Crystal  Space group  System  Method  Calculated electronic band gap [eV]  experiment
CdSnSi2O7  C2  -0.75% equibiaxial strain in (001)  DFT-PBEsol  2.51  -
niobium silicide Nb5Si3  P63/mcm  under 8 GPa  DFT (r2SCAN)  0.00  Nb5Si3 (I4/mcm) at ambient pressure: band gap 0 eV (metallic, no gap)
TiNBr  Cmmm  at 6 GPa  hybrid DFT (HSE06)  0.00  -
Pb2CGe  P3m1  at 1 GPa  rev-vdW-DF2  0.00  -
K2SrNiN6O12  Fm-3  at 4.5 GPa  DFT (r2SCAN)  1.56  -
lanthanum lutetium oxide LaLuO3  P-3m1  under 3 GPa  PBE0@PBE  6.15  LaLuO3 (perovskite, Pnma) at ambient pressure: optical gap 5.6 eV
indium aluminum oxide InAlO3  R32  (10-10) in-plane biaxial strain of +2%, no out-of-plane cell relaxation  HSE06@PBE  3.91  -
ordered NaBiS1.5Te0.5  Cm  under uniaxial strain of +0.8% in the [100] direction  PBE0@PBE  2.36  -